Task: estimate the r2SCAN+rVV10 result for the cubic platinum(111)/orthorhombic iron diarsenide (010) interface, coincidence cell 4 (remark: this method failed a lab check: work of separation).
Answer: work of separation (WoS) 2.85 J m⁻²

Task: estimate the r2SCAN+rVV10 result for P21/c MoO2(010) on R-3m Bi2Se3(0001) (remark: this method failed a lab check: work of separation).
Answer: work of separation (WoS) 0.222 J m⁻²

Q: What does r2SCAN+rVV10 give for the tetragonal strontium disulfide (100)/tetragonal barium titanate (100) interface, coincidence cell 2?
A: The work of separation (WoS) is 1.10 J m⁻², the minimum atom–atom distance between film and substrate is 2.45 Å and the interface dipole is 0.577 eV.

Task: estimate the r2SCAN+rVV10 result for the hexagonal Ti₂AlC(0001)/trigonal CaZn₂P₂(0001) interface (remark: this method failed a lab check: work of separation).
Answer: work of separation (WoS) 2.77 J m⁻²

Q: What does r2SCAN+rVV10 give for the monoclinic titanium trisulfide (10-1)/cubic calcium fluoride (111) interface?
A: The work of separation (WoS) is 0.313 J m⁻², the minimum atom–atom distance between film and substrate is 2.19 Å and the interface dipole is 0.592 eV.

Task: estimate the r2SCAN+rVV10 result for the orthorhombic lanthanum scandate (100)/tetragonal CuBSe₂(101) interface.
Answer: work of separation (WoS) 1.15 J m⁻², minimum atom–atom distance between film and substrate 1.33 Å and interface dipole -1.40 eV

Task: estimate the r2SCAN+rVV10 result for Pm-3m TmTl(111) on Fm-3m Rb2Te(111) (remark: this method failed a lab check: work of separation).
Answer: work of separation (WoS) 0.491 J m⁻²

Q: What does r2SCAN+rVV10 give for the trigonal tantalum hemicarbide (10-10)/orthorhombic bismuth vanadate (010) interface (remark: this method failed a lab check: work of separation)?
A: The work of separation (WoS) is 3.09 J m⁻².